DFT results

trigonal MnZn₂As₂ (P3̄m1, #164) | r2SCAN+rVV10 | net magnetization: 0.00 μB/atom